| Crystal | Space group | System | measured | Theory | Remark | Result |
|---|---|---|---|---|---|---|
| silicon(IV) oxide | P6₃22, No. 182 | - | SiO2 (quartz, P3121): refractive index 1.553 (at 589.3 nm, 293 K), size of the birefringence 0.009 (amethyst quartz); SiO2 (α-quartz, P3121): electronic permittivity 2.4 | DFT (PBEsol) | - | direction-averaged optical dielectric constant 2.177; long-wavelength refractive index n∞ averaged over polarisation directions 1.476; birefringence (ne − no) 0.005; lowest Γ-point phonon frequency excluding acoustic modes (imaginary reported as negative) -25.13 cm^-1 |
| Ir₂Si₃ | P6₃/mmc, No. 194 | - | - | DFT (PBEsol) | - | C33 459.2 GPa; C44 98.11 GPa; Voigt-Reuss-Hill Poisson ratio ν_VRH 0.367 |
| BAl₃P₃As | Pm, No. 6 | - | - | DD-RSH-CAM | - | calculated min. direct gap 1.449 eV |
| cobalt monoboride | Pnma, No. 62 | sheared by +3% between the [001] and [010] axes | - | MACE-MPA-0 (machine-learned potential) | without LO-TO splitting | highest optical phonon frequency at Γ 671 cm^-1 |